First-principles data

Calculations on gaseous Si(GeH3)Cl3 (name: trichloro(germyl)silane) with G0W0@ωB97X-D3(BJ)//ωB97X-D3(BJ) (remark: not checked against measurements) yield an E_B of occupied level 10 (numbered from the HOMO, degenerate levels grouped) of 25.4 eV and an E_B of occupied level 11 (numbered from the HOMO, degenerate levels grouped) of 26.5 eV. Calculations on gaseous SeH(NMe2) (name: (dimethylamido)hydridoselenium) with G0W0@ωB97X-D3(BJ)//ωB97X-D3(BJ) (remark: not checked against measurements) yield an E_B of occupied level 10 (numbered from the HOMO, degenerate levels grouped) of 22.7 eV, an E_B of occupied level 11 (numbered from the HOMO, degenerate levels grouped) of 23.2 eV and an E_B of occupied level 12 (numbered from the HOMO, degenerate levels grouped) of 28.4 eV.